Computed values

MACE-MPA-0 (machine-learned potential) gives HfZrTiGeO$_8$ (Pmmm) (remark: doubtful: the cell and its end members may not have kept one structure) a mixing energy relative to Hf$_2$TiGeO$_8$ and Zr$_2$TiGeO$_8$ in the Pmmm structure of -1.824 meV/atom.